Computed values

- clean amorphous HfO$_2$, reaction Ru(tmm)(CO)3 → Ru(tmm)(CO)2* + CO (Ru(tmm)(CO)3 = tricarbonyl(trimethylenemethane)ruthenium) at a full inhibitor layer of (dimethylamino)trimethylsilane (bound by SiMe3(NMe2) → SiC3H9* + C2H6N*; 0.8 per nm²), 10 Pa gas pressure, 1.19 nm² cell: transition-state theory on ωB97M-V//r²SCAN+rVV10 (remark: not checked against measurements; one patch of a glass that a learned potential made; with estimated vibrations) Arrhenius activation energy for reaction from the adsorbed state (250 °C) 1.63 eV, log k (base 10, k in s⁻¹) for the surface reaction from the adsorbed state at 250 °C -2.6, log10 of the rate constant of the reverse reaction in s⁻¹ at 250 °C 6.6, log10 of the reactive sticking probability at 250 °C -10.8